Calculated properties

* BaMgO2 (space group Pnma): PBEsol volume per atom 15.4 A^3/atom
* Ca2RuGa (space group R3m): PET-OMAD-S (machine-learned potential) volume per atom 28.1 A^3/atom
* Ba6S5 (space group C2/m): PET-OMAD-S (machine-learned potential) volume per atom 34.3 A^3/atom
* BiGa2Ir4Nb4Sb (space group I-4): PBE0 volume per atom 19.0 A^3/atom
* Ag2In2GaSn3 (space group C222): r2SCAN volume per atom 23.3 A^3/atom
* GaMg2Y3 (space group C2/m): PBEsol volume per atom 24.6 A^3/atom
* N2OTaY (space group Pmc21): HSE06 volume per atom 13.0 A^3/atom
* ordered IrSbTe0.25S0.75 (space group R3): r2SCAN volume per atom 19.7 A^3/atom